{"formula": "amorphous In-Ga-Zn oxide (In:Ga:Zn = 3:2:1)", "case": "O atom (bonded to 3 In at 2.07 to 2.12 Å), defect-free, quenched sample 3", "xc": "DFT (r2SCAN)", "remark": "such values missed their lab check; a learned potential made the glass", "C_Q (e²qQ/h) of ¹⁷O [MHz]": 5.72, "EFG asymmetry parameter η": 0.34}
{"formula": "amorphous mixed oxide of indium, gallium and zinc in the atomic proportions 1:4:1", "case": "O atom (bonded to 2 In and 1 Ga at 1.86 to 2.23 Å), defect-free quenched configuration #4", "xc": "HSE06 on r2SCAN geometries", "remark": "such values missed their lab check; a learned potential made the glass", "C_Q (e²qQ/h) of ¹⁷O [MHz]": 5.07}
{"formula": "amorphous In-Zn-O with In:Zn = 5:1", "case": "O atom (bonded to 4 In; 3.77 Å from the defect) at an O vacancy with one H 2.8 Å away (charge -1; as H on metal; the missing O was bonded to 2 In and 1 Zn; the metals nearest to the vacant site are In at 1.8 Å, Zn at 1.9 Å, In at 2.5 Å, Zn at 2.7 Å and In at 3.6 Å)", "xc": "LAK on r2SCAN geometries", "remark": "such values missed their lab check; a learned potential made the glass; it may ionize in a larger cell; metals trap two of the electrons, and in HSE06 such forms are almost never as stable as charge +1", "C_Q (e²qQ/h) of ¹⁷O [MHz]": 2.14}
{"formula": "Ga2O3 in the amorphous phase", "case": "O atom (bonded to 3 Ga at 1.83 to 1.93 Å), defect-free quenched configuration #6", "xc": "DFT (r2SCAN)", "remark": "such values missed their lab check; a learned potential made the glass", "C_Q (e²qQ/h) of ¹⁷O [MHz]": 5.64, "EFG asymmetry parameter η": 0.57}
{"formula": "amorphous In-Ga-O with In:Ga = 2:1", "case": "O atom (bonded to 3 In and 1 Ga; to 2 In and 1 Ga without the defect; 1.52 Å from the defect) at an O vacancy (charge +2; the missing O was bonded to 3 In and 1 Ga; nearest metals Ga at 1.8 Å, In at 2.1 Å, In at 2.1 Å, In at 2.6 Å and Ga at 3.8 Å)", "xc": "HSE06 on r2SCAN geometries", "remark": "such values missed their lab check; a learned potential made the glass; includes a lasting rearrangement of the glass", "C_Q (e²qQ/h) of ¹⁷O [MHz]": -2.50}
{"formula": "InGaZnO4 in the amorphous phase", "case": "O atom (neighbours Zn at 2.03 Å (which has 4 O), Zn at 2.14 Å (4 O), In at 2.16 Å (5 O), In at 2.18 Å (6 O); 2.6 Å from the defect) at an O vacancy holding one H (charge -1; as H on metal; the missing O was bonded to 3 In and 1 Zn; nearest metals In at 2.1 Å, In at 2.1 Å, In at 2.4 Å, Zn at 2.4 Å and Zn at 3.0 Å)", "xc": "HSE06 on r2SCAN geometries", "remark": "such values missed their lab check; a learned potential made the glass; it may ionize in a larger cell; metals trap two of the electrons, and in HSE06 such forms are almost never as stable as charge +1", "C_Q (e²qQ/h) of ¹⁷O [MHz]": -3.64, "EFG asymmetry parameter η": 0.69}
{"formula": "amorphous Ga-Zn-O with Ga:Zn = 2:1", "case": "O atom (bonded to 2 Ga and 1 Zn at 1.84 to 2.01 Å), defect-free quenched configuration #5", "xc": "DFT (r2SCAN)", "remark": "such values missed their lab check; a learned potential made the glass", "C_Q (e²qQ/h) of ¹⁷O [MHz]": 6.08, "EFG asymmetry parameter η": 0.18}
{"formula": "In2O3 in the amorphous phase", "case": "O atom (bonded to 4 In at 2.09 to 2.32 Å), defect-free quenched configuration #6", "xc": "HSE06 on r2SCAN geometries", "remark": "such values missed their lab check; a learned potential made the glass", "C_Q (e²qQ/h) of ¹⁷O [MHz]": 5.32}
{"formula": "amorphous mixed oxide of indium, gallium and zinc in the atomic proportions 2:3:1", "case": "O atom (bonded to 2 In and 1 Ga; 3.17 Å from the defect) at interstitial H (charge -1; as H on metal; nearest metals Ga at 1.9 Å, Ga at 2.0 Å, In at 2.0 Å, Zn at 2.6 Å and In at 3.3 Å)", "xc": "DFT (r2SCAN)", "remark": "such values missed their lab check; a learned potential made the glass; usually not the lowest form at this charge", "C_Q (e²qQ/h) of ¹⁷O [MHz]": 5.29, "EFG asymmetry parameter η": 0.24}
{"formula": "amorphous Ga-Zn-O with Ga:Zn = 1:1", "case": "O atom (neighbours Ga at 1.80 Å (which has 4 O), Ga at 1.89 Å (5 O), Zn at 1.99 Å (5 O); 2.7 Å from the defect) at interstitial H (charge -1; as H on metal; nearest metals Ga at 1.6 Å, Ga at 2.5 Å, Zn at 2.7 Å, Ga at 2.8 Å and Zn at 3.0 Å)", "xc": "HSE06 on r2SCAN geometries", "remark": "such values missed their lab check; a learned potential made the glass; usually not the lowest form at this charge; includes a lasting rearrangement of the glass", "C_Q (e²qQ/h) of ¹⁷O [MHz]": 4.22, "EFG asymmetry parameter η": 0.76}
{"formula": "amorphous Ga-Zn-O with Ga:Zn = 5:1", "case": "O atom (of a hydroxyl; neighbours Ga at 2.02 Å (which has 5 O), Ga at 2.04 Å (5 O); H at 0.967 Å; 0.97 Å from the defect) at interstitial H (charge -1; as a hydroxyl; nearest metals Ga at 2.4 Å, Ga at 2.5 Å, Ga at 2.9 Å, Ga at 3.0 Å and Ga at 3.2 Å)", "xc": "DFT (r2SCAN)", "remark": "such values missed their lab check; a learned potential made the glass; metals trap two of the electrons; includes a lasting rearrangement of the glass", "C_Q (e²qQ/h) of ¹⁷O [MHz]": -7.24, "EFG asymmetry parameter η": 0.17}
{"formula": "amorphous In-Ga-O with In:Ga = 1:1", "case": "O atom (bonded to 1 In and 2 Ga; 1.96 Å from the defect) at interstitial H (charge +1; as a hydroxyl; nearest metals In at 2.5 Å, In at 2.6 Å, In at 2.7 Å, Ga at 2.8 Å and Ga at 2.8 Å)", "xc": "HSE06 on r2SCAN geometries", "remark": "such values missed their lab check; a learned potential made the glass; includes a lasting rearrangement of the glass", "C_Q (e²qQ/h) of ¹⁷O [MHz]": 4.54}
{"formula": "amorphous In-Ga oxide (In:Ga = 1:2)", "case": "O atom (bonded to 2 In and 1 Ga at 1.85 to 2.35 Å), defect-free, quenched sample 8", "xc": "DFT (r2SCAN)", "remark": "such values missed their lab check; a learned potential made the glass", "C_Q (e²qQ/h) of ¹⁷O [MHz]": 5.50, "EFG asymmetry parameter η": 0.33}
{"formula": "amorphous In-Ga oxide (In:Ga = 1:5)", "case": "O atom (of a hydroxyl; neighbours Ga at 1.86 Å (which has 4 O), In at 2.11 Å (6 O); H at 0.986 Å; 0.99 Å from the defect) at interstitial H (charge -1; as a hydroxyl; nearest metals Ga at 2.2 Å, Ga at 2.4 Å, In at 2.7 Å, In at 3.0 Å and Ga at 3.2 Å)", "xc": "LAK on r2SCAN geometries", "remark": "such values missed their lab check; a learned potential made the glass; metals trap two of the electrons, and in HSE06 such forms are almost never as stable as charge +1; includes a lasting rearrangement of the glass", "C_Q (e²qQ/h) of ¹⁷O [MHz]": 5.70, "EFG asymmetry parameter η": 0.63}